We ran r2SCAN+rVV10 on Zr3Ni2Si4 (110) (C2/m, No. 12) (d_slab = 10.8 Å) and found that its specific surface energy is 2.17 J/m².
We ran rigid-ion Morse (force field) on orthorhombic perovskite ZnGeO3 (001) (d_slab = 10.0 Å) and found that its specific surface energy is 1.91 J/m².
When CaAg2GaS4 (100) (I-42m, No. 121) (d_slab = 13.6 Å) is calculated with HSE06 (remark: doubtful: it includes the strain energy of another functional's geometry), the specific surface energy is 0.32 J/m².
We ran HSE06 on TiPo (11-20) (P63/mmc, No. 194) (d_slab = 9.3 Å) (remark: doubtful: it includes the strain energy of another functional's geometry) and found that its specific surface energy is 0.55 J/m².
We ran PBEsol on CoPt5 (010) (Cmmm, No. 65) (d_slab = 17.4 Å) and found that its specific surface energy is 2.11 J/m².
When TiPdIn (10-10) (P63/mmc, No. 194) (d_slab = 8.0 Å) is calculated with PET-OMAD-S (machine-learned potential), the specific surface energy is 1.69 J/m².
We ran LDA on Ni5Zn2As (100) (I4/mmm, No. 139) (d_slab = 9.0 Å) (remark: doubtful: it includes the strain energy of another functional's geometry) and found that its specific surface energy is 2.12 J/m².
We ran SevenNet-0 (machine-learned potential) on ZnO (110) (I4/m, No. 87) (d_slab = 5.8 Å) and found that its specific surface energy is 0.43 J/m².
We ran PBEsol on ZrGe3 (001) (Cmcm, No. 63) (d_slab = 11.5 Å) and found that its specific surface energy is 1.12 J/m².
We ran r2SCAN+D4 on ordered Mg0.2Zn0.8Se0.8Te0.2 (100) (Imm2, No. 44) (d_slab = 8.2 Å) (remark: doubtful: it includes the strain energy of another functional's geometry) and found that its specific surface energy is 0.49 J/m².
We ran r2SCAN on V4MoIr5 (110) (P4/mmm, No. 123) (d_slab = 7.7 Å) and found that its specific surface energy is 3.29 J/m².
When the (0001) surface of TiCo3 (P63/mmc) (6.2 Å film) is calculated with PBEsol+SOC, the specific surface energy is 2.60 J/m².
When Pt2Te (0001) (P63/mmc, No. 194) (d_slab = 17.4 Å) is calculated with SevenNet-l3i5 (machine-learned potential), the specific surface energy is 1.83 J/m².
We ran r2SCAN on ordered Cd0.2Hg0.4Zn0.4Se (010) (Imm2, No. 44) (d_slab = 4.2 Å) and found that its specific surface energy is 0.24 J/m².
When VNbO4 (010) (Pbcn, No. 60) (d_slab = 11.5 Å) is calculated with WC (remark: doubtful: it includes the strain energy of another functional's geometry), the specific surface energy is 1.59 J/m².
We ran PBEsol on LiLuTe2 (11-20) (P-3m1, No. 164) (d_slab = 4.2 Å) and found that its specific surface energy is 0.43 J/m².